Calculated properties

crystal & system & method & remark & result \\
\hline
amorphous indium gallium zinc oxide with an atomic ratio of In:Ga:Zn = 10:1:1 & In atom (bonded to 5 O at 2.03 to 2.27 Å), non-defective cell, melt-quench realization 7 & HSE06 on r2SCAN geometries & such values missed their lab check, which had only other elements; a learned potential made the glass & quadrupole coupling C_Q of ¹¹⁵In 127 MHz \\
amorphous oxide of In and Zn in the atomic ratio 5:1 & In atom (bonded to 5 O at 2.12 to 2.22 Å), non-defective cell, melt-quench realization 4 & r2SCAN meta-GGA & such values missed their lab check, which had only other elements; a learned potential made the glass & quadrupole coupling C_Q of ¹¹⁵In 203 MHz; field-gradient asymmetry η 0.87 \\